Simulation summary

| Crystal | Symmetry | System | Functional | Remark | Substitution energy [eV] |
|---|---|---|---|---|---|
| Co2AuSi4 | #166 | Si-site Ge (10-fold site), 1 out of 16 | r²SCAN | - | 0.8 |
| IrPd3Al4 | R3 | Ga substituting for Al (next to 6 Al, 2 Ir and 5 Pd), 1 in 16 | HSE | - | 0.6 |
| orthorhombic dicadmium stannate | - | Cd-site Tl, 1 out of 8 | GGA-PBEsol | - | 1.3 |
| Pt2Cu | #156 | Pt-site Ag (site 1 of 4), 1 out of 24 | GGA-PBEsol | - | 0.5 |
| Fe3Al2Si3 | P-1 | Tl substituting for Al (15-fold site), 1 in 8 | revTPSS | doubtful: it includes the strain energy of another functional's geometry | 2.6 |
| TiTa2Mo | #71 | Ta-site Zr, 1 out of 18 | PET-OMat-S (machine-learned potential) | - | 0.5 |
| NbPd12Sn3 | P4/mmm | As substituting for Sn (site 2 of 2), 1 in 6 | GGA-PBEsol | - | 1.5 |
| Zr2TiSnTe8 | #10 | Te-site Se (next to 1 Sn, 1 Ti and 1 Zr), 1 out of 16 | DFT-LDA | doubtful: it includes the strain energy of another functional's geometry | -0.5 |
| In4Ga3Sb7 | #146 | Sb-site S (site 2 of 3), 1 out of 14 | optB88-vdW | doubtful: it includes the strain energy of another functional's geometry | -0.8 |
| Pb3O4 (trilead tetraoxide) | #55 | Pb-site Pd (site 1 of 2), 1 out of 12 | PET-OMat-S (machine-learned potential) | - | 1.5 |
| LaY4Ag | #123 | Ag-site Pd, 1 out of 4 | PET-OMat-S (machine-learned potential) | - | -0.9 |
| Rh2Pt9Au | #123 | Rh-site Co, 1 out of 4 | MACE-MPA-0 (machine-learned potential) | - | -0.2 |